Calculated properties

Ge$_{2}$La$_{3}$Si$_{2}$ (C2/m)
functional: DFT (r2SCAN)
B$_{0}$: 71 GPa